DFT results

HSE12 gives a (10-11)-oriented rhombohedral In3Se2 surface (R-3m) (10.5 Å film) a work function of 4.35 eV.

DFT (PBEsol) gives a (100) film of Ti2In5 (about 10 Å thick, with Zn for the outermost In) a work function of 4.01 eV.

rVV10 gives a 2D sheet of monoclinic Ti2ZrMoTe8 (P2/m) (1 layer) (remark: not the ground state) a work function of 4.91 eV.

hybrid DFT (HSE06) predicts that the (010) surface of Nb3WMo2 (Cm) (9.6 Å film) has a work function of 3.84 eV.

DFT (PBEsol) gives a 2D sheet of Pd5SnSe2 a work function of 4.77 eV.

DFT-LDA predicts that a (100)-oriented triclinic Li2TlMnBr6 surface (P-1) (5.2 Å film) has a work function of 5.67 eV.

DFT (PBEsol) gives a (100)-oriented tetragonal YIrSi3 surface (I4mm) (6.2 Å film) a work function of 4.27 eV.

HISS gives a (110)-oriented tetragonal Hf2MoPd surface (P4/mmm) (9.3 Å film) a work function of 4.13 eV.

DFT (r2SCAN) predicts that a (11-20)-oriented rhombohedral AgCu3Al3 surface (R3m) (5.5 Å film) (remark: doubtful: the cells may differ in a second way, such as a distortion that only some of them made, so their differences needn't come from the stated change) has a work function of 4.28 eV.

DFT (r2SCAN) predicts that a (110)-oriented cubic MgHfCuZn surface (F-43m) (6.7 Å film) has a work function of 4.33 eV.

hybrid DFT (HSE06) gives the (001) surface of V4AgS8 (I-4m2) (9.6 Å film) (remark: doubtful) a work function of 6.34 eV.

DFT (PBEsol) predicts that a (100) surface slab of V2MoAu (about 9 Å thick (on the ordered crystal's own axes), with Cu for the outermost Au) has a work function of 3.87 eV.